Simulation summary

1. ordered Si0.5Ge0.5 (P-3m1), uniaxial strain ∥ [0001]: +3.6%: GGA-PBEsol Debye temperature from elastic constants 430.8 K
2. AgAl3 (P4/mmm), fixed Ru3Ag cell: GGA-PBEsol Debye temperature from elastic constants 481.7 K
3. Al2GaPSb2 (Cm): PET-OMAD-S (machine-learned potential) Debye temperature from elastic constants 303.5 K
4. TiAgAl2 (P4/mmm): GGA-PBEsol Debye temperature from elastic constants 453.4 K
5. alpha-molybdenum diboride (P6/mmm): r²SCAN Debye temperature from elastic constants 777.3 K; vs measured: MoB2 (phase not stated): Debye temperature 534 K (calorimetric, low temperature, acoustic modes only convention, low-temperature heat capacity)
6. GaInP2 (P3m1): GGA-PBEsol Debye temperature from elastic constants 345.8 K
7. WNbC (R3m): GGA-PBEsol Debye temperature from elastic constants 368.8 K
8. α-sodium cobalt oxide: PET-OMAD-S (machine-learned potential) Debye temperature from elastic constants 643.0 K
9. ordered In0.5Ga0.5BN2 (I-4): GGA-PBEsol Debye temperature from elastic constants 790.2 K
10. Zn2CdSSe2 (I-4m2): GGA-PBE Debye temperature from elastic constants 249.5 K
11. NbAlCP (P3m1): GGA-PBEsol Debye temperature from elastic constants 448.5 K
12. RuTaCN (P3m1): GGA-PBEsol Debye temperature from elastic constants 464.7 K
13. AlB2As3 (I-4m2): PW91 Debye temperature from elastic constants 524.2 K
14. Cs3KF4 (Pm-3m): PET-OMAD-S (machine-learned potential) Debye temperature from elastic constants 188.2 K
15. ordered Sc0.5In0.5N (R-3m): GGA-PBEsol Debye temperature from elastic constants 594.5 K
16. Mg2CaAs2 (P-3m1): GGA-PBEsol Debye temperature from elastic constants 384.4 K
17. NbKO2 (P63/mmc): GGA-PBEsol Debye temperature from elastic constants 599.9 K
18. AlRu (P63/mmc): GGA-PBEsol Debye temperature from elastic constants 517.4 K
19. NbRu2Al (P4/mmm): GGA-PBEsol Debye temperature from elastic constants 482.4 K
20. magnesium germanium nitride (P3m1), (0001) in-plane biaxial strain of +0.75%: GGA-PBEsol Debye temperature from elastic constants 584.1 K
21. β-yttrium disilicate (C2/m): GGA-PBEsol Debye temperature from elastic constants 545.4 K
22. TiMo2 (I4/mmm): r²SCAN Debye temperature from elastic constants 433.1 K
23. WIr2Ti (P4/mmm): r²SCAN Debye temperature from elastic constants 363.2 K
24. Ba2PI (R-3m): GGA-PBEsol Debye temperature from elastic constants 177.9 K